Simulation summary

DFT-HSE06 predicts that Cd replacing Ga in CuAu-ordered AlGaAs2 (atomically ordered alloy) has a distance from the Cd atom to its nearest neighbour, As (charge 0) of 2.58 Å, a displacement of the Cd atom from the lattice site (charge 0) of 0.01 Å, a distance from the Cd atom to its nearest neighbour, As (charge -1) of 2.58 Å and a displacement of the Cd atom from the lattice site (charge -1) of 0.01 Å.